At the HSE level, the (1 0 0) MgAl2GeO6 surface (C2/c) (slab thickness = 7.9 Å) shows a calculated smallest direct gap of 4.896 eV.

According to HSE, the (1 1 0) Ti3Cu2Ga surface (P4/mmm) (slab thickness = 7.9 Å) has a calculated band gap of 0.00 eV.

According to PET-OMat-S (machine-learned potential), La4FeRuRh2Ge8 (Cm) has a bulk modulus of 90 GPa.

At the HSE level, the (10-10) Nb2RuAl3 surface (P6_3/mmc) (slab thickness = 4.5 Å) (remark: doubtful) shows a work function of 3.78 eV.

At the r²SCAN+SOC level, neutral Sc on the Pt site in Sc4Pt2AgZn (R-3m) (32-atom supercell) shows a density of states within about 0.4 eV of the Fermi level of 0.702 states/eV per atom.

At the r²SCAN level, Cu-site In in Cu3AsS4 (P-43m) (1/12 substitution) shows a lattice constant a of 5.332 Å, a mean distance from the doped site to its 4 nearest neighbours of 2.468 Å and a change in volume per atom of 4.191 %.

At the r²SCAN level, the (10-10) Ga3As2Sb surface (P31m) (slab thickness = 12.3 Å) shows a mean distance to the nearest neighbour of 2.470 Å, a distance between the film's outermost nuclei of 11.05 Å and a shortest distance between two atoms of 2.405 Å.

At the r²SCAN+SOC level, Sc5SeS5 (C2/m) (remark: doubtful: it includes the strain energy of another functional's geometry) shows a formation energy of -2.16 eV per atom.